| Compound | System | Method | Remark | Result |
|---|---|---|---|---|
| amorphous HfO2 with 6.7 OH per nm² | reaction O-H* + Hf(NO3)4 → O-Hf(NO3)3* + HNO3 at a full inhibitor layer of aniline (bound by aniline + OH* → C6H6N* + H2O; 4.2 per nm²), 1.19 nm² cell, gas at 10 Pa | transition-state theory on rev-vdW-DF2//r2SCAN+rVV10 | not checked against measurements; a surface atom is drawn up, over an unknown barrier; from a constrained structure, not a true saddle; one patch of a glass that a learned potential made; the top may be a constrained point on the way into the layer; with estimated vibrations | log10 of the site-normalized net reaction rate in s⁻¹ at 150 °C, with competing channels neglected -25.2; log10 of the site-normalized net reaction rate in s⁻¹ at 250 °C, with competing channels neglected -21.1; log10 of the site-normalized net reaction rate in s⁻¹ at 350 °C, with competing channels neglected -18.3 |
| bare Cu(111) surface | reaction Ru(tmm)(CO)3 → Ru(CO)3* + tmm* (Ru(tmm)(CO)3 = tricarbonyl(trimethylenemethane)ruthenium) at a full inhibitor layer of 1,2,4-triazole (bound by triazole → C2H2N3* + ½ H2; 5.4 per nm²), supercell area 1.48 nm², p_gas = 10 Pa | transition-state theory on optB88-vdW//r2SCAN+rVV10 | not checked against measurements; a lower path may exist; from a constrained structure, not a true saddle; the final products' energy is unknown; the inhibitors move aside, over an unknown barrier; with estimated vibrations | log10 of the site-normalized net reaction rate in s⁻¹ at 150 °C, with competing channels neglected -18.1; log10 of the site-normalized net reaction rate in s⁻¹ at 250 °C, with competing channels neglected -14.7; log10 of the site-normalized net reaction rate in s⁻¹ at 350 °C, with competing channels neglected -12.4 |
| amorphous SiO2 with 4.1 OH per nm² | reaction [C2H3O2]* + Mo(MeCp)(CO)2(NO) → [C2H3O2]Mo(MeCp)(CO)(NO)* + CO (Mo(MeCp)(CO)2(NO) = dicarbonyl(methylcyclopentadienyl)(nitrosyl)molybdenum) at a full inhibitor layer of acetic acid (bound by AcOH + OH* → C2H3O2* + H2O; 3.4 per nm²), 1.45 nm² cell, gas at 10 Pa | transition-state theory on rev-vdW-DF2//r2SCAN+rVV10 | not checked against measurements; from a constrained structure, not a true saddle; one patch of a glass that a learned potential made; the slab has a lower form; with estimated vibrations | log10 of the site-normalized net reaction rate in s⁻¹ at 150 °C, with competing channels neglected -13.3; log10 of the site-normalized net reaction rate in s⁻¹ at 250 °C, with competing channels neglected -11.0; log10 of the site-normalized net reaction rate in s⁻¹ at 350 °C, with competing channels neglected -9.4 |
| bare Rh(111) | reaction MoO2Cl2 → MoOCl2* + O* at a full inhibitor layer of (dimethylamino)trimethylsilane (bound by SiMe3(NMe2) → SiC5H14N* + ½ H2; 2.0 per nm²), 0.99 nm² cell, gas at 10 Pa | transition-state theory on r2SCAN+rVV10 | not checked against measurements; r2SCAN+rVV10's magnetism here may be an artefact; the inhibitors move aside, over an unknown barrier; the product can fall back, so it assumes a further step that takes 1 s; with estimated vibrations | log10 of the site-normalized net reaction rate in s⁻¹ at 250 °C, with competing channels neglected -5.1; log10 of the site-normalized net reaction rate in s⁻¹ at 400 °C, with competing channels neglected -3.9; log10 of the site-normalized net reaction rate in s⁻¹ at 550 °C, with competing channels neglected -4.0 |
| bare Ru(0001) | reaction HfCp2Me2 → C12H15Hf* + H* (by C-H scission; HfCp2Me2 = bis(cyclopentadienyl)dimethylhafnium) at a full inhibitor layer of acetylacetone (enol) (bound by Hacac → C5H7O2* + ½ H2; 2.5 per nm²), less one molecule per cell,, 1.57 nm² cell, gas at 10 Pa | transition-state theory on r2SCAN+rVV10 | not checked against measurements; assumes that the H is carried off; with estimated vibrations | log10 of the site-normalized net reaction rate in s⁻¹ at 150 °C, with competing channels neglected 3.9; log10 of the site-normalized net reaction rate in s⁻¹ at 250 °C, with competing channels neglected 2.9; log10 of the site-normalized net reaction rate in s⁻¹ at 350 °C, with competing channels neglected 1.9 |
| TiN(100) (clean surface) | reaction Si2Cl6 → SiCl3* + SiCl3* at a full inhibitor layer of butanethiol (bound by BuSH → C4H9S* + ½ H2; 5.6 per nm²), supercell area 1.78 nm², p_gas = 10 Pa | transition-state theory on rev-vdW-DF2//r2SCAN+rVV10 | not checked against measurements; from a constrained structure, not a true saddle; the final products' energy is unknown; the inhibitors move aside, over an unknown barrier; the reference layer relaxed to a lower form; with estimated vibrations | log10 of the site-normalized net reaction rate in s⁻¹ at 250 °C, with competing channels neglected -59.1; log10 of the site-normalized net reaction rate in s⁻¹ at 400 °C, with competing channels neglected -46.3; log10 of the site-normalized net reaction rate in s⁻¹ at 550 °C, with competing channels neglected -38.0 |
| bare W(110) surface | reaction Hf(NMe2)4 → Hf(NMe2)3* + NMe2* (Hf(NMe2)4 = tetrakis(dimethylamido)hafnium) at a full inhibitor layer of pinacolborane (bound by HBpin → BC6H12O2* + ½ H2; 2.7 per nm²), supercell area 1.48 nm², p_gas = 10 Pa | transition-state theory on rev-vdW-DF2//r2SCAN+rVV10 | not checked against measurements; from a constrained structure, not a true saddle; the final products' energy is unknown; the inhibitors move aside, over an unknown barrier; with estimated vibrations | log10 of the site-normalized net reaction rate in s⁻¹ at 150 °C, with competing channels neglected -58.6; log10 of the site-normalized net reaction rate in s⁻¹ at 250 °C, with competing channels neglected -48.7; log10 of the site-normalized net reaction rate in s⁻¹ at 350 °C, with competing channels neglected -42.0 |
| model native oxide of Mo: a-MoO3, 4.1 OH nm⁻² | reaction O-H* + Ru(tmm)(CO)3 → O-Ru(CO)3(tmm·H)* (Ru(tmm)(CO)3 = tricarbonyl(trimethylenemethane)ruthenium) at a full inhibitor layer of butanethiol (bound by BuSH + OH* → C4H9S* + H2O; 4.1 per nm²), less one molecule per cell,, supercell area 1.46 nm², p_gas = 10 Pa | transition-state theory on optB88-vdW//r2SCAN+rVV10 | not checked against measurements; from a constrained structure, not a true saddle; one patch of a glass that a learned potential made; the product can fall back, so it assumes a further step that takes 1 s; with estimated vibrations | log10 of the site-normalized net reaction rate in s⁻¹ at 150 °C, with competing channels neglected -8.9; log10 of the site-normalized net reaction rate in s⁻¹ at 250 °C, with competing channels neglected -7.9; log10 of the site-normalized net reaction rate in s⁻¹ at 350 °C, with competing channels neglected -8.7 |